Formula  Symmetry  Case  Functional  Result
ordered Rb$_{0.8}$K$_{0.2}$F  I4/mmm  -  SevenNet-l3i5+D3(BJ) (machine-learned potential)  energy of formation -2.81 eV per atom
orthorhombic perovskite ScAlO$_3$  -  Mo substitutional on Al (Mo$_{Al}$), 1 in every 8 substituted  DFT-PBEsol  substitution energy 5.16 eV